Simulation summary

Task: estimate the DFT-r2SCAN result for Mn4ZnS5 (I-4m2).
Answer: shear modulus of elasticity 21 GPa and Young's modulus E 56 GPa

Q: What does DFT-r2SCAN give for LaAl2 (P42/mmc)?
A: The shear modulus of elasticity is 44 GPa and the Young's modulus E is 107 GPa.